First-principles data

BaPdAuSn₂ (space group P4/nmm) by DFT-r2SCAN -> DOS(EF) 0.49 per eV per atom
C₁₆H₁₄N₂O₂S (space group P1̄) by r2SCAN+rVV10 shifted to the HSE06 gap -> direct optical absorption onset E_onset at 1 μm⁻¹ 3.68 eV, computed absorption onset relative to the band gap 0.07 eV, direct optical absorption onset E_onset at 10 μm⁻¹ 4.14 eV, absorption coefficient at 589 nm from direct transitions 0.00 per μm, photovoltaic efficiency limit of a 0.5 μm film from direct optical transitions 0.6 %
Nb₂Co₂Ni (space group Immm) by DFT-r2SCAN -> Nb 4d orbital occupancy per atom 4.3, niobium 4d band centre (filled states only, Fermi level at zero) -2.58 eV, Co 3d orbital occupancy per atom 7.8, cobalt 3d band centre (filled states only, Fermi level at zero) -2.42 eV, Ni 3d orbital occupancy per atom 8.8, nickel 3d band centre (filled states only, Fermi level at zero) -2.02 eV
Ca3V10O25 (space group P1) by r2SCAN+U -> spacing between the uppermost valence band and the next one of like spin 0.05 eV, absolute energy difference between the majority- and minority-spin VBMs 2.21 eV
La₃AuGe₃ (space group Imm2) by DFT-r2SCAN -> ΔHf -0.91 eV per atom
Cs2KIrF6 (space group Fm-3m) by DFT-r2SCAN -> valence-band separation Ev1 − Ev2 0.00 eV
NbVCu₂Ge₄ (space group P4mm) by DFT-r2SCAN -> abs(CQ) for V 3.20 MHz, maximum vanadium nuclear quadrupole resonance (NQR) frequency 0.685 MHz, Vzz at the Cu nucleus 2.10 ×10²¹ V/m², asymmetry parameter η of the Cu EFG tensor 0.05, abs(CQ) for Cu 11.2 MHz, maximum copper nuclear quadrupole resonance (NQR) frequency 5.58 MHz
Ac₂Pt₃GaSi₄ (space group P4̄m2) by DFT-r2SCAN -> mean ε2 over 800–2500 nm (interband only, no Drude term) 28
KLa₂GaO₅ (space group I4/mcm) by DFT-r2SCAN -> computed direct band gap 4.07 eV
Zr₂AuZn₆ (space group P3̄m1) by DFT-r2SCAN -> DOS(EF) 0.53 per eV per atom
LiAgAl₂Se₄ (space group I4̄) by DFT-r2SCAN -> shortest Al–Se distance 2.40 angstrom, shortest Li–Se distance 2.56 angstrom, shortest Ag–Se distance 2.66 angstrom
Cu2GaTeSe2 (space group Cc) by DFT-r2SCAN -> avg. Bader charge (Cu) 0.37 e, avg. Bader charge (Ga) 0.94 e, avg. Bader charge (Te) -0.32 e, avg. Bader charge (Se) -0.68 e
TaVF₆ (space group R3̄m) by r2SCAN+U -> magnetic moment per atom 0.25 μB/atom
Sr2Sc2Si2O (space group I4/mmm) by DFT-r2SCAN -> volume per atom 22.4 Å³/atom
Sr₄Rh₂Ga₃ (space group C2/m) by DFT-r2SCAN -> CIELAB lightness 74, a* (CIELAB colour) 5, b* value 6, chroma (C*ab) 8
LaFe2Al9 (space group P6/mmm) by DFT-r2SCAN (remark: metallic, and in good metals electrons carry most of the heat) -> Pugh ratio (K/G) 1.61, P-wave velocity VP 6.56 km s⁻¹, transverse acoustic velocity 3.82 km s⁻¹, average sound velocity 4.24 km s⁻¹, Debye temperature (ΘD) 488 K, κ_min 1.2 W m⁻¹ K⁻¹
PrPdSn (space group P6̄2m) by DFT-r2SCAN -> ΔHf -0.95 eV per atom
Ta₃GeB₂ (space group P6₃/mmc) by DFT-r2SCAN -> B 2p orbital occupancy per atom 2.5, boron 2p band centre (filled states only, Fermi level at zero) -3.36 eV
MgIn₂Ga₆ (space group P6/mmm) by DFT-r2SCAN -> plasma frequency ωp 6.61 eV, Fermi velocity vF (rms) 10.3 ×10⁵ m/s, λ × ρ0 12.4 ×10⁻¹⁶ Ω m², minimum plasma frequency 6.43 eV, Drude plasma energy (maximum over directions) 6.96 eV, ρλ product along the best axis 11.7 ×10⁻¹⁶ Ω m²
Tl3Nd2AcTe6 (space group C2/m) by r2SCAN+rVV10 -> valence-band separation Ev1 − Ev2 0.86 eV
Li₄NiMn₃(PO₄)₄ (space group Pm) by r2SCAN+U -> electron DOS mass mde 9.0 m_0, effective DOS Nc (T = 300 K) 6.8e+20 cm⁻³, splitting between the lowest CB and the next like-spin CB 0.19 eV, spin splitting between the conduction band edges 1.33 eV, hole effective mass mh* 8.5 m_0, density-of-states mass md* for holes 5.9 m_0
Sr₆Bi₂NS (space group Fm3̄m) by r2SCAN+rVV10 -> Bi 6s orbital occupancy per atom 1.9, bismuth 6s band centre (filled states only, Fermi level at zero) -11.38 eV, Bi 6p orbital occupancy per atom 4.8, bismuth 6p band centre (filled states only, Fermi level at zero) -2.90 eV, N 2p orbital occupancy per atom 4.9, nitrogen 2p band centre (filled states only, Fermi level at zero) -3.18 eV
C₁₇H₁₃AgClN₃O₄S (space group P1̄) by r2SCAN+rVV10 -> avg. Bader charge (Cl) -0.20 e
ScCoGa₅ (space group P4/mmm) by DFT-r2SCAN -> λ at the reflectance dip 620 nm, reflectivity at the dip wavelength 51 %
(NH₄)₃Fe(PO₃F)₂F₂ (space group P2₁/m) by r2SCAN+U+rVV10 -> largest magnetic moment from the spin density integrated over an atomic sphere 4.03 μ_B
Mg₈Ir (space group I4/mmm) by DFT-r2SCAN -> Ir 5d orbital occupancy per atom 8.8, iridium 5d band centre (filled states only, Fermi level at zero) -2.16 eV
Na₂LiScCl₆ (space group R3) by DFT-r2SCAN -> electron effective mass in the ab plane 16 m_0, me* along c 19 m_0
La₂Pt₃Zn₄In (space group P4̄m2) by DFT-r2SCAN -> optical dielectric constant (real part, 633 nm) -7.2, imaginary permittivity ε″ at 633 nm 14
TlYPuCl₆ (space group P3̄1c) by r2SCAN+U -> mean Bader atomic volume of thallium 34.5 Å3, mean Bader atomic volume of yttrium 14.2 Å3, mean Bader atomic volume of plutonium 24.5 Å3, mean Bader atomic volume of chlorine 36.1 Å3
ordered Mg₀.₂Zn₀.₈Rh (space group P4/mmm) by DFT-r2SCAN -> unscreened Drude ħω_p 6.75 eV, minimum unscreened plasma energy over polarizations 6.03 eV, energy of the lowest plasmon mode 15.91 eV, quasi-static Q_LSPR (−ε1/ε2) at 633 nm 0.17, solar absorptance of an opaque sample 34 %, VLT (10 nm film) 34 %
Nb₆InSn (space group Amm2) by DFT-r2SCAN -> reflectance at a wavelength of 450 nm 51 %, reflectance at a wavelength of 550 nm 53 %, reflectance at a wavelength of 633 nm 56 %, reflectance at a wavelength of 650 nm 57 %
Cu₂ZnTe₃ (space group Cc) by r2SCAN+rVV10 -> density of states at the Fermi level with spin-orbit coupling 0.61 per eV per atom